MgV5Ru6, (001) film, about 13 Å thick ({110} on the underlying cubic axes); HSE; calculated band gap: 0.0 eV
MgSc3Ir2 (space group P4/mmm), (110) surface, 4.4 Å film; HSE; calculated band gap: 0.0 eV
rubidium antimonide (RbSb) (space group P212121, no. 19), (100)-oriented surface, 10.8 Å film; GGA-PBEsol; surface energy: 0.3 J/m²
Bi2SbTe (space group R-3m, no. 166), (10-10)-oriented surface, 8.0 Å film; optB86b-vdW (remark: doubtful: it includes the strain energy of another functional's geometry); surface energy: 0.5 J/m²